Calculated properties

According to Boltzmann transport at a constant relaxation time (r2SCAN's bands fitted to HSE06's, with spin-orbit coupling), Sr3BiN in Pm-3m (temperature: 900, bands: hse06, doping: 20) has a p-type Seebeck coefficient S (CRTA, p = 10²⁰ cm⁻³, T = 900 K) of 130 μV K⁻¹, a conductivity effective mass at a hole concentration of 10²⁰ cm⁻³ and 900 K of 0.35 m₀, a complexity factor (p-type, 10²⁰ carriers/cm³, 900 K) of 1.1, a maximum p-type power factor at 900 K (τ = 10 fs) of 13.7 μW/(cm K²), a best-axis power factor S²σ at optimal hole doping at 900 K for a relaxation time of 10 fs of 13.7 μW/(cm K²) and a p-type PF_best/PF_worst at 900 K and the optimal doping for the best axis of 1.0.